Computed values

Compound & Symmetry & Theory & Result \\
\hline
HfNiZn2 & Cmcm & r²SCAN & abs. cross section per particle volume (small sphere in water, 400–700 nm) 15 μm²/μm³; abs. cross section per particle volume (small sphere in water, 700–1350 nm) 5.8 μm²/μm³ \\
Sr2GeI6 & R-3m & r²SCAN+rVV10 & atomic volume 41.7 Å³/atom \\